Computed values

formula & space group & method & remark & enthalpy of mixing ΔH$_{mix}$ from the Cmmm end members W$_{3}$O$_{8}$ and Nb$_{3}$O$_{8}$ [meV atom⁻¹] \\
\hline
orthorhombic Nb$_{2}$O$_{8}$W & Cmmm, orthorhombic & PBE & doubtful: the cell and its end members may not have kept one structure & -143.0 \\